Computed values

YNiP in P63/mmc; r²SCAN; average atomic basin volume of yttrium from Bader analysis: 14.5 Å³; average atomic basin volume of nickel from Bader analysis: 15.2 Å³; average atomic basin volume of phosphorus from Bader analysis: 20.8 Å³
Nb in P-1; r²SCAN; average atomic basin volume of niobium from Bader analysis: 18.6 Å³